First-principles data

[r2SCAN] La2Fe2P2N in C2/m, (110) face, 10.4-Å-thick slab: surface energy = 1.39 J m⁻²
[r2SCAN] Fr2Ni3S4 in Fmmm, (110) face, 5.1-Å-thick slab: surface energy = 0.65 J m⁻²
[MACE-MPA-0 (machine-learned potential)] Sr2CoPtO6 in I4/m, (100) face, 7.9-Å-thick slab: surface energy = 0.84 J m⁻²
[HSE06] Sr2BiI in R-3m, (11-20) surface, 9.7 Å film: surface energy = 0.49 J m⁻²
[BLYP] MgAg2Zn in Fm-3m, (110) surface, 6.8 Å film (remark: doubtful: it includes the strain energy of another functional's geometry): surface energy = 0.37 J m⁻²
[PET-MAD-S 1.6 (machine-learned potential)] Fr2NbBr6 in Fm-3m, (110) face, 11.4-Å-thick slab: surface energy = 0.17 J m⁻²
[AM05] Ga4NPAs2 in I-42m, (100) surface, 5.3 Å film (remark: doubtful: it includes the strain energy of another functional's geometry): surface energy = 0.93 J m⁻²
[PBEsol] SrO2 in Immm, (100) face, 18.9-Å-thick slab: surface energy = 0.83 J m⁻²